First-principles data

Calculations on CsBi2CuS4 (Cmc21) with r2SCAN+rVV10 yield a mass per unit volume of 5.96 g/cc, an energy relative to the most stable decomposition products of 3 meV atom⁻¹ and an atomisation energy per atom of 3.46 eV/atom.
Calculations on LiLaMg₂ (Cmcm) with r2SCAN yield a mass per unit volume of 3.12 g/cc, an atomisation energy per atom of 2.22 eV/atom and a Fermi-level density of states of 0.701 per eV per atom.
With r2SCAN, we obtain for BaAg2 (P6/mmm) a mass per unit volume of 6.55 g/cc, an energy relative to the most stable decomposition products of -33 meV atom⁻¹, an atomisation energy per atom of 2.88 eV/atom and a Fermi-level density of states of 0.35 per eV per atom.
Calculations on CaZnGa (P-6m2) with PBEsol yield a mass per unit volume of 4.75 g/cc and a Fermi-level density of states of 0.37 per eV per atom.
With r2SCAN+rVV10, we obtain for RbHgBi (P63/mmc) a mass per unit volume of 7.14 g/cc, an energy relative to the most stable decomposition products of -23 meV atom⁻¹, an atomisation energy per atom of 1.75 eV/atom and a Fermi-level density of states of 0.06 per eV per atom.
In the lab, LaF3 (P-3c1) shows a density of 5.9 g/cm³ (293 K) and a cohesive energy of 6.13 eV per atom (heats of formation). With r2SCAN+rVV10, we obtain for LaF₃ (R-3c) a mass per unit volume of 5.90 g/cc, an energy relative to the most stable decomposition products of 157 meV atom⁻¹ and an atomisation energy per atom of 6.10 eV/atom.
With r2SCAN, we obtain for KLiCa₂(PO₄)₂ (P-3) a mass per unit volume of 3.09 g/cc, an energy relative to the most stable decomposition products of 32 meV atom⁻¹ and an atomisation energy per atom of 5.46 eV/atom.
With r2SCAN, we obtain for Na₃BiO₃ (I-43m) a mass per unit volume of 4.88 g/cc, an energy relative to the most stable decomposition products of -78 meV atom⁻¹ and an atomisation energy per atom of 3.57 eV/atom.
Calculations on SrAuH (P-6m2) with r2SCAN yield a mass per unit volume of 7.11 g/cc, an energy relative to the most stable decomposition products of 236 meV atom⁻¹ and an atomisation energy per atom of 3.01 eV/atom.
With r2SCAN, we obtain for BaP2O5F2 (C2) a mass per unit volume of 3.75 g/cc, an energy relative to the most stable decomposition products of 19 meV atom⁻¹ and an atomisation energy per atom of 5.30 eV/atom.
With r2SCAN, we obtain for Ca₂Pd₂Cd (Immm) a mass per unit volume of 5.95 g/cc, an energy relative to the most stable decomposition products of -37 meV atom⁻¹, an atomisation energy per atom of 3.36 eV/atom and a Fermi-level density of states of 0.40 per eV per atom.
With r2SCAN+rVV10, we obtain for NiPtP₄ (P2/m) a mass per unit volume of 7.03 g/cc, an atomisation energy per atom of 4.78 eV/atom and a Fermi-level density of states of 0.10 per eV per atom.
With r2SCAN, we obtain for HfRuH₃ (Cmcm) a mass per unit volume of 10.88 g/cc, an energy relative to the most stable decomposition products of -78 meV atom⁻¹, an atomisation energy per atom of 4.36 eV/atom and a Fermi-level density of states of 0.20 per eV per atom.
Calculations on ScTaO4 (I41md) with r2SCAN yield a mass per unit volume of 6.76 g/cc, an energy relative to the most stable decomposition products of 28 meV atom⁻¹ and an atomisation energy per atom of 7.34 eV/atom.
With r2SCAN+rVV10, we obtain for Cs2TeSeS (Pnma) a mass per unit volume of 4.57 g/cc, an energy relative to the most stable decomposition products of 20 meV atom⁻¹ and an atomisation energy per atom of 2.99 eV/atom.
Calculations on BaPb2S3 (Immm) with r2SCAN+rVV10 yield a mass per unit volume of 6.33 g/cc, an energy relative to the most stable decomposition products of 10 meV atom⁻¹ and an atomisation energy per atom of 4.20 eV/atom.
Calculations on TlBaScBr₆ (Pc) with r2SCAN+rVV10 yield a mass per unit volume of 4.97 g/cc and an atomisation energy per atom of 3.91 eV/atom.
With PBE, we obtain for Pt₃Tl₂Pb (P6/mmm) a mass per unit volume of 14.43 g/cc, an energy relative to the most stable decomposition products of 83 meV atom⁻¹, an atomisation energy per atom of 3.98 eV/atom and a Fermi-level density of states of 0.57 per eV per atom.
In experiments on Ag2HgSnSe4 (orthorhombic, Pmn21), the density is 6.523 g/cm³ (calculated from X-ray data). Calculations on Ag2HgSnSe4 (I-42m) with r2SCAN+rVV10 yield a mass per unit volume of 6.38 g/cc, an energy relative to the most stable decomposition products of 16 meV atom⁻¹ and an atomisation energy per atom of 2.93 eV/atom.
Calculations on BeIBr (Cmmm) with rev-vdW-DF2 yield a mass per unit volume of 3.82 g/cc and an energy relative to the most stable decomposition products of 22 meV atom⁻¹.
With PBEsol, we obtain for BaPd2P2 (I4/mmm) a mass per unit volume of 6.81 g/cc and a Fermi-level density of states of 0.67 per eV per atom.
With r2SCAN+rVV10, we obtain for ThMg₂Ge₂ (P-3m1) a mass per unit volume of 5.92 g/cc, an energy relative to the most stable decomposition products of -20 meV atom⁻¹ and an atomisation energy per atom of 4.21 eV/atom.
When CuCl (F-43m) is measured, the cohesive energy is 143 kcal/mol (four-coordinate structure). When CuCl (phase not stated) is measured, the density is 4.14 g/cm³ (cubic crystals). With r2SCAN+rVV10, we obtain for CuCl (Pa-3) a mass per unit volume of 4.85 g/cc, an energy relative to the most stable decomposition products of 61 meV atom⁻¹ and an atomisation energy per atom of 3.30 eV/atom.
Calculations on Pt₄ZnAlSi (P4/mmm) with r2SCAN yield a mass per unit volume of 14.49 g/cc, an energy relative to the most stable decomposition products of 36 meV atom⁻¹, an atomisation energy per atom of 5.43 eV/atom and a Fermi-level density of states of 0.20 per eV per atom.